First-principles data

Within r²SCAN+rVV10, O2 adsorbed on amorphous SiO2 with 4.1 Si-CH3 per nm² (coverage 0.69 per nm², intact) (remark: one small patch, and a learned potential made the glass; at best metastable, as a reacted form is lower in r2SCAN+rVV10) is found to have a deformation energy of the surface of 0.00 eV, a deformation energy of the adsorbate of 0.00 eV, an interaction energy of the deformed adsorbate and surface of -0.14 eV, a nonlocal dispersion term of the adsorption energy of -0.10 eV, a zero-point energy change on adsorption of 0.01 eV and a highest harmonic wavenumber of the adsorbate of 1623 cm-1.

Within r²SCAN+rVV10, SiHMe3 adsorbed on amorphous Al2O3 with 7.2 OH per nm² (0.90 intact molecules per nm²) (remark: one small patch, and a learned potential made the glass; the surface is metastable, as it has a lower form) is found to have a deformation energy of the surface of 0.03 eV, a deformation energy of the adsorbate of 0.04 eV, an interaction energy of the deformed adsorbate and surface of -0.66 eV and a nonlocal dispersion term of the adsorption energy of -0.36 eV.

Within r²SCAN+rVV10, ZrCl4 adsorbed on Si(100)-(2×1), with one Cl on each dimer atom (coverage 0.85 per nm², intact) is found to have a deformation energy of the surface of 0.00 eV, a deformation energy of the adsorbate of 0.01 eV, an interaction energy of the deformed adsorbate and surface of -0.35 eV, a nonlocal dispersion term of the adsorption energy of -0.25 eV, a zero-point energy change on adsorption of 0.01 eV and a highest harmonic wavenumber of the adsorbate of 423 cm-1.